DFT results

At the r2SCAN level, As on Ga's site in zinc-blende GaP (F-43m) (in its lowest form at each charge) (remark: the same atoms are lower as another defect; not checked against measurements) shows an isotropic elastic dipole in charge state +2 with the Fermi level at the VBM (positive for lattice expansion) of 2.8 eV.
According to r2SCAN, Sn_{Cd} in zincblende cadmium(II) telluride (energetically preferred configuration in each charge state) (remark: not checked against measurements) has a principal value of the isotropic elastic dipole tensor, P, for q = 0 (positive = expansive) of 5.1 eV.